Compound; Space group; System; Functional; Remark; Result
2H-WSSe; P63mc; sheet, 1 layer; DFT-LDA; doubtful; electron affinity 3.65 eV
ordered Cd0.5Zn0.5Te; R3m; neutral vacancy on the Cd sublattice, 28 atoms per supercell; DFT (PBE); -; "mean outward shift of the defect site's first shell of neighbours -0.285 Å; largest shift of a host atom 0.340 Å"